{"formula": "PtSeSn", "sg": "P2₁3, #198", "xc": "r2SCAN meta-GGA", "calculated density [g/cc]": 10.34, "energy relative to the most stable decomposition products [meV atom⁻¹]": 7, "cohesive energy Ec [eV per atom]": 4.46}
{"formula": "BeCLi₂", "sg": "P3m1, #156", "xc": "r2SCAN meta-GGA", "V/N [A^3/atom]": 10.3}
{"formula": "CaInZn", "sg": "P6₃/mmc, #194", "xc": "r2SCAN meta-GGA", "V/N [A^3/atom]": 23.8}
{"formula": "Li₂WO₄ (dilithium tungstate)", "sg": "I4̄, #82", "xc": "r2SCAN meta-GGA", "formation energy [eV per atom]": -2.37, "measured": "Li2WO4 (hexagonal, R-3): formation enthalpy -1603.7 kJ/mol (298 K)"}